Calculated properties

With DFT-PBEsol, we obtain for the (10-10) facet of rhombohedral Po (polonium) (space group R-3m) (9.6 Å slab) an electron work function of 4.56 eV. With HISS, we obtain for orthorhombic SrHN (001) (space group Cmcm) (16.3 Å slab) a calculated electronic band gap of 2.60 eV. Calculations on monoclinic Ti-Ta-Mn compound Ti<sub>4</sub>TaMn (space group C2/m) with DFT-PBEsol yield a calculated electronic band gap of 0.00 eV. Calculations on TiMoS2Se2 (space group Pm) with DFT-HSE06 yield an average DOS within approximately ±0.4 eV of the Fermi level of 0.108 states/eV per atom. Calculations on Ag-site Nb (site 2 of 2) in orthorhombic Ag<sub>3</sub>AsS<sub>4</sub> (silver thioarsenate) (space group Pmn2<sub>1</sub>) (substituted fraction x = 1/12) with evGW0@r2SCAN yield a calculated E<sub>LUMO</sub> − E<sub>HOMO</sub> of 0.728 eV. Calculations on the neutral H interstitial in orthorhombic W-Mo compound WMo<sub>15</sub> (space group Cmmm) (W-rich case, periodic cell with 32 atoms) with DFT-PBEsol yield a formation enthalpy of 0.51 eV. With DFT-PBEsol, we obtain for vanadium-site Ti in tetragonal barium vanadium oxide (Ba<sub>2</sub>V<sub>2</sub>O<sub>5</sub>) (space group P4/mmm) (substituted fraction x = 1/8) (remark: doubtful: the cell isn't fully relaxed) an average DOS within approximately ±0.4 eV of the Fermi level of 0.443 states/eV per atom, an electron spin polarization in an energy window around E<sub>F</sub> of 2.38 %, a total magnetic moment per cell of 0.185 μ_B and a largest local magnetic moment (spin contribution) of 1.000 μ_B. With HSE03, we obtain for the (11-20) facet of rhombohedral titanium vanadium carbide (TiV<sub>2</sub>C<sub>2</sub>) (space group R-3m) (10.3 Å slab) an average DOS within approximately ±0.2 eV of the Fermi level of 0.393 states/eV per atom.